Calculated properties

r²SCAN gives a (001) slab of Zn$_2$Rb$_2$As$_2$Br [I4/mmm] a surface energy σ of 0.34 J m⁻². r²SCAN gives a (100) slab of K$_2$Hf$_3$O$_8$ [P2$_1$/m] an ionization potential (IP) of 3.28 eV.